First-principles data

A C atom (in C12H34HfN4; bonded to 3 H and C; one of 4 alike) of reacted Hf(NEtMe)4 (turned into C12H34HfN4 (with H2 from the slab, on O)) on α-cristobalite SiO2(101) with 4.9 Q³ silanols/nm² (surface coverage 0.61 nm⁻²) was studied in r2SCAN ΔSCF on r2SCAN+rVV10 geometries (remark: not checked against measurements; other products may be lower), where its C 1s binding energy shift relative to C bonded to 3 H and one C in gas-phase Hf(NEtMe)4 equals 0.99 eV, its initial-state part of the C 1s shift (relative to C bonded to 3 H and C in gaseous Hf(NEtMe)4) equals 1.49 eV and its final-state (screening) part of the C 1s shift (relative to C bonded to 3 H and C in gaseous Hf(NEtMe)4) equals -0.50 eV.
Within r2SCAN ΔSCF on r2SCAN+rVV10 geometries, a C atom (in C2H6Al; bonded to 3 H and Al; one of 2 alike) of the adsorbed product of the step O-H* + AlMe3 → O-AlMe2* + CH4 on hydroxylated α-Al2O3(0001) (15.3 bridging OH/nm²) (surface coverage 0.73 nm⁻²) (remark: not checked against measurements; the product may have lower forms) is found to have a C 1s binding energy shift relative to C bonded to 3 H and Al in gas-phase trimethylaluminum of -2.50 eV, a ΔBE_initial(C 1s) vs. C bonded to 3 H and Al in AlMe3(g) of -1.62 eV and a final-state (screening) part of the C 1s shift (relative to C bonded to 3 H and Al in gaseous AlMe3) of -0.88 eV.
Within PBEsol ΔSCF on r2SCAN+rVV10 geometries, a C atom (bonded to 2 H, C and S) of intact adsorbed BuSH on Mo(110), with half a layer of O in threefold hollows (2×1) (coverage 0.89 per nm²) (remark: not checked against measurements; at best metastable, as a reacted form is lower) is found to have a core-level C 1s binding-energy shift (relative to C bonded to 2 H, C and S in gaseous BuSH, after adding the adsorbate-free surface's work function) of -0.92 eV.
A C atom (in C2H5O; bonded to 3 H and C) of reacted MeCHO (turned into C2H5O (with H from the slab, on Ru)) on (0001) surface of ruthenium with every fcc hollow occupied by one hydrogen atom (surface coverage 0.99 nm⁻²) was studied in PBEsol ΔSCF on r2SCAN+rVV10 geometries (remark: not checked against measurements; other products may be lower; the hole is probably overscreened in this small cell), where its core-level C 1s binding-energy shift (relative to C bonded to 3 H and C in gaseous MeCHO, after adding the adsorbate-free surface's work function) equals -1.59 eV.
Within r2SCAN ΔSCF on r2SCAN+rVV10 geometries, a C atom (in C10H14IrO4; bonded to 3 H and C; one of 4 alike) of the adsorbed product of the step Si-H* + Ir(acac)3 → Si-Ir(acac)2* + Hacac on Si(100)-(2×1), with one H on each dimer atom (coverage 0.85 per nm²) (remark: not checked against measurements; the product may have lower forms) is found to have a core-level C 1s binding-energy shift (relative to C bonded to 3 H and C in gaseous Ir(acac)3) of -0.27 eV, an initial-state part of the C 1s shift (relative to C bonded to 3 H and C in gaseous Ir(acac)3) of 0.90 eV and a final-state (screening) part of the C 1s shift (relative to C bonded to 3 H and C in gaseous Ir(acac)3) of -1.17 eV.
Within PBEsol ΔSCF on r2SCAN+rVV10 geometries, a C atom (in C3NiO3; bonded to O and Ni) of reacted Ni(CO)4 (split into C3NiO3 (on Al and Ni) and CO (on Ni)) on clean (110)-oriented NiAl surface (surface coverage 1.08 nm⁻²) (remark: not checked against measurements; other products may be lower) is found to have a binding-energy shift ΔEb of the C 1s photoemission peak after adding the work function of the surface without adsorbates, taking C attached to O and Ni in gas-phase Ni(CO)4 as zero of -3.02 eV.
A C atom (bonded to H, O and 2 C) of intact adsorbed iPrOH on hydroxylated m-HfO2(-111) slab with 2.3 singly coordinated and 2.3 bridge-bonded OH groups per nm² of surface (surface coverage 0.76 nm⁻²) was studied in PBEsol ΔSCF on r2SCAN+rVV10 geometries (remark: not checked against measurements), where its core-level C 1s binding-energy shift (relative to C bonded to H, O and 2 C in gaseous iPrOH) equals -0.66 eV.
A C atom (bonded to 3 H and C) of intact adsorbed (1,3-cyclohexadiene)(methylcyclopentadienyl)iridium on Ir(111) surface with a 1/4 ML (2×2) oxygen overlayer in fcc hollow sites (surface coverage 0.98 nm⁻²) was studied in RPBE ΔSCF on r2SCAN+rVV10 geometries (remark: not checked against measurements; the hole is probably overscreened in this small cell), where its core-level C 1s binding-energy shift (relative to C bonded to 3 H and C in gaseous Ir(MeCp)(chd), after adding the adsorbate-free surface's work function) equals 0.96 eV.